An indium-for-aluminum substitution (InAl) (site 4 of 5) in Ga3Al5P2As6 in R3m, rhombohedral (on 1 of 15 sublattice sites) was studied in HISS, where its theoretical largest energy gap near the Fermi level equals 2.039 eV and its theoretical E_LUMO − E_HOMO equals 2.039 eV. Within HSE06, Pb6S2Se3Te in P-3m1, trigonal is found to have a theoretical largest energy gap near the Fermi level of 0.823 eV and a theoretical E_LUMO − E_HOMO of 0.823 eV. Within r2SCAN+rVV10, a neutral sulfur-on-selenium antisite defect (SSe) in WMo3S6Se2 in Imm2, orthorhombic (24-site supercell) is found to have a theoretical largest energy gap near the Fermi level of 0.823 eV and a theoretical E_LUMO − E_HOMO of 0.823 eV. Within HSEsol, a neutral vacant oxygen site (VO) (site 4 of 4) in Sc2TaNbO8 (scandium tantalum niobium oxide) in P2, monoclinic (24-site supercell) is found to have a theoretical largest energy gap near the Fermi level of 3.473 eV and a theoretical E_LUMO − E_HOMO of 1.622 eV.